Computed values

Within DFT (LDA), CoVSe₄ (space group Cmmm) (lattice parameters set to CoVS₄ values) is found to have a N(E) within ~0.2 eV of EF of 0.575 states/eV per atom.
An ultrathin sheet of ReSSe (lattice parameters set to WSSe values) was studied in DFT-PBE, where its N(E) within ~0.2 eV of EF equals 0.355 states/eV per atom.
Within PBE+D3(BJ), WHfSe₂Te₂ (space group P-6m2) (uniaxial strain ∥ [11-20]: +1%) is found to have a N(E) within ~0.2 eV of EF of 0.576 states/eV per atom, a strain-induced change in total energy of 0.021 meV/atom and a stress along the uniaxial loading direction (positive for tension) of 0.105 GPa.
Within rSCAN, LiAg₃ (space group I4/mmm) is found to have a N(E) within ~0.2 eV of EF of 0.280 states/eV per atom and an average band velocity magnitude at EF of 11.28 10⁵ m/s.